DFT results

Task: estimate the optB88-vdW result for orthorhombic AgAuIn$_{2}$ (Amm2, #38) (remark: doubtful).
Answer: average Fermi velocity 10.91 10⁵ m/s

Q: What does LDA give for CsCl-type RhIn?
A: The average Fermi velocity is 3.854 10⁵ m/s.

Q: What does SOGGA give for tetragonal CaAgYZn (P4mm, #99)?
A: The average Fermi velocity is 3.901 10⁵ m/s.

Q: What does PBEsol give for hexagonal CoSe (P6$_{3}$/mmc, #194) (remark: doubtful)?
A: The average Fermi velocity is 3.476 10⁵ m/s.

Q: What does LDA give for cubic Au$_{3}$Ge (Pm$\bar{3}$m, #221) (remark: doubtful)?
A: The average Fermi velocity is 9.581 10⁵ m/s.

Q: What does r2SCAN give for cubic Ag$_{2}$AuIn (F$\bar{4}$3m, #216) (remark: doubtful)?
A: The average Fermi velocity is 13.66 10⁵ m/s.

Task: estimate the r2SCAN result for tetragonal Zr$_{2}$ReRh (P4/mmm, #123) (remark: doubtful).
Answer: average Fermi velocity 4.997 10⁵ m/s

Q: What does SCAN+rVV10 give for Ti2MoNi (P4/mmm) (remark: doubtful)?
A: The average Fermi velocity is 2.978 10⁵ m/s.

Q: What does LDA give for NbAg (P4/nmm) (remark: doubtful)?
A: The average Fermi velocity is 5.393 10⁵ m/s.

Q: What does PBEsol give for hexagonal LaAlSn (P$\bar{6}$m2, #187) (remark: doubtful)?
A: The average Fermi velocity is 3.516 10⁵ m/s.

Task: estimate the vdW-DF-C09 result for delafossite PtCoO$_{2}$.
Answer: average Fermi velocity 5.644 10⁵ m/s

Task: estimate the rVV10 result for tetragonal Pd$_{2}$PtSn (P4/mmm, #123) (-3% isotropic strain within the (001) plane).
Answer: average Fermi velocity 2.357 10⁵ m/s, elastic strain energy 21.29 meV per atom and mean in-plane stress σ$_{∥}$ (positive = tensile) -7.070 GPa

Q: What does HSE06 give for tetragonal Zr$_{2}$NiIn (P4/mmm, #123)?
A: The average Fermi velocity is 3.383 10⁵ m/s, the Hill-averaged shear modulus G$_{H}$ is 23.85 GPa, the VRH Young's modulus is 67.01 GPa, the elastic tensor component C$_{11}$ is 134.8 GPa, the elastic tensor component C$_{12}$ is 119.2 GPa and the elastic tensor component C$_{13}$ is 95.77 GPa.

Q: What does HSE06 give for orthorhombic TiAl$_{3}$ (Pmmm, #47) (remark: doubtful)?
A: The average Fermi velocity is 6.466 10⁵ m/s.

Task: estimate the WC result for orthorhombic TaSi (Cmcm, #63) (remark: doubtful).
Answer: average Fermi velocity 5.519 10⁵ m/s

Task: estimate the WC result for cubic CaZn$_{2}$In (Fm$\bar{3}$m, #225) (remark: doubtful).
Answer: average Fermi velocity 10.32 10⁵ m/s

Task: estimate the PBEsol result for cubic La$_{3}$Sn (Pm$\bar{3}$m, #221) (remark: doubtful).
Answer: average Fermi velocity 3.209 10⁵ m/s

Q: What does PBEsol+SOC give for La2PtGa (P4/mmm)?
A: The average Fermi velocity is 3.709 10⁵ m/s.

Q: What does r2SCAN give for Li3Te (Pm-3m) (on the lattice of Ag3Te) (remark: doubtful)?
A: The average Fermi velocity is 7.437 10⁵ m/s.

Q: What does rev-vdW-DF2 give for tetragonal Ir$_{2}$ZnSi (P4/mmm, #123) (remark: doubtful)?
A: The average Fermi velocity is 5.888 10⁵ m/s.

Task: estimate the mBEEF result for tetragonal ZrTiPdIn (P4mm, #99) (remark: doubtful).
Answer: average Fermi velocity 2.956 10⁵ m/s

Task: estimate the vdW-DF3-opt2 result for tetragonal HfIrRh$_{2}$ (P4/mmm, #123).
Answer: average Fermi velocity 4.520 10⁵ m/s

Q: What does LDA (VWN) give for anti-CdI2-type Ta$_{2}$C (under +1.2% shear between [11$\bar{2}$0] and [1$\bar{1}$00]) (remark: doubtful)?
A: The average Fermi velocity is 3.925 10⁵ m/s.

Task: estimate the r2SCAN+rVV10 result for tetragonal Mg$_{2}$AuRh (P4/mmm, #123) (remark: doubtful).
Answer: average Fermi velocity 6.247 10⁵ m/s